Computed values

(101) orthorhombic RhGe surface
functional: r2SCAN
surface formation energy: 1.6 J/m²

(011) PtCa2Si2 surface (Immm)
functional: r2SCAN
surface formation energy: 0.9 J/m²

(100) CdKGeAs2 surface (P-1)
functional: r²SCAN+rVV10
surface formation energy: 0.4 J/m²

(321) B20 RuSi surface
functional: r2SCAN
remark: may be polar
surface formation energy: 2.5 J/m²

(110) Ga4GeSb2Se surface (I-4)
functional: r2SCAN
surface formation energy: 0.6 J/m²

AgCdAlTe3 (Cm), (100) surface
functional: r²SCAN+rVV10
remark: may be polar
surface formation energy: 0.4 J/m²

(130) BiTi3 surface (Cmcm)
functional: r2SCAN
surface formation energy: 1.0 J/m²

MgAl2SiN4 (Pmn21), (110) surface
functional: r2SCAN
surface formation energy: 2.1 J/m²

(110) Zn2Ni3Ca surface (Cmmm), non-spin-polarized
functional: r2SCAN
surface formation energy: 1.4 J/m²

(011) tetragonal SnRhMn2 surface
functional: r2SCAN
surface formation energy: 1.4 J/m²

(001) SnSr2 surface (Pnma)
functional: r2SCAN
surface formation energy: 0.6 J/m²

(110) Ti2Ge3 surface (Cmce)
functional: r2SCAN
surface formation energy: 1.3 J/m²

(100) ordered Mg0.25Cd0.75Te surface (Amm2)
functional: r²SCAN+rVV10
surface formation energy: 0.4 J/m²

Ni7O8 (Fm-3m), (211) surface
functional: r²SCAN+U
surface formation energy: 2.1 J/m²

(110) Sn3BaS4 surface (Pm)
functional: r2SCAN
remark: perhaps lowered by a distortion
surface formation energy: 0.3 J/m²

(001) SnEuI4 surface (P2_1)
functional: r2SCAN
remark: perhaps lowered by a distortion
surface formation energy: 0.2 J/m²

(111) CuBC4N4 surface (P-43m)
functional: r2SCAN
remark: may be polar
surface formation energy: 0.4 J/m²

(221) Cu3Mn surface (Pm-3m)
functional: r2SCAN
surface formation energy: 1.6 J/m²

(120) C11H15BF2 surface (P-1)
functional: r²SCAN+rVV10
surface formation energy: 0.2 J/m²

Ni2ZnSi2 (P-3m1), (10-10) surface, no spin
functional: r2SCAN
surface formation energy: 1.5 J/m²

TaNbTc2 (Fm-3m), (211) surface
functional: r2SCAN
surface formation energy: 3.2 J/m²

Tl2S3 (Cc), (101) surface
functional: r²SCAN+rVV10
surface formation energy: 0.4 J/m²

(112) ordered BeGe0.5Si0.5N2 surface (I-4)
functional: r2SCAN
remark: may be polar
surface formation energy: 3.1 J/m²

Fe4Ni5 (I4/mmm), (110) surface
functional: r2SCAN
surface formation energy: 2.6 J/m²